Computed values

Within rev-vdW-DF2, Mo substituting for one Ni atom at a depth of 1.4 Å in Al-terminated NiAl(100) is found to have a height of Mo relative to the top atomic plane of the clean surface of -1.15 Å, a displacement Δr of Mo from its nominal lattice site of 0.21 Å, a closest molybdenum–aluminum contact distance of 2.50 Å, a closest molybdenum–nickel contact distance of 2.93 Å, a net charge on molybdenum (Bader partitioning) of -2.17 e and a Δr_max (host atoms) of 0.17 Å.